DFT results

compound & space group & system & functional & result \\
\hline
YInGa2N4 & Pmmm & - & PET-MAD-S 1.6 (machine-learned potential) & heat of formation -0.42 eV atom⁻¹ \\
MnBi$_2$O$_2$F$_5$ & No. 2 & - & PBE+U & lattice constant a 5.774 Å; cell parameter along the b axis 7.217 Å; unit-cell edge length c 7.768 Å \\
SnGeSi$_3$ & No. 160 & - & MACE-MPA-0 (machine-learned potential) & lowest Γ-point phonon frequency excluding acoustic modes (imaginary reported as negative) 45.90 cm-1 \\
MoWNb$_2$Se$_8$ & No. 44 & biaxially strained by +3% in the (010) plane & PBE+D3(BJ) & maximum first-shell bond length around tungsten 2.568 Å; out-of-plane strain normal to (010) -1.136 % \\